Calculations on a surface Cu atom (bonded to 8 Cu, and to O of the adsorbate; 0.1 Å above the adsorbate-free surface's top heavy atom) beside intact adsorbed H2O on bare Cu(100) (coverage 0.99 per nm²) with r2SCAN ΔSCF on r2SCAN+rVV10 geometries yield a BE(Cu 2p3/2) relative to the Fermi edge with single-line experimental calibration of 932.33 eV, a Cu 2p3/2 relative binding energy (substrate line set to zero) of -0.47 eV, an initial-state Cu 2p3/2 chemical shift referenced to the substrate signal of -0.67 eV and a final-state contribution to the Cu 2p3/2 core-level shift relative to the substrate peak of 0.20 eV.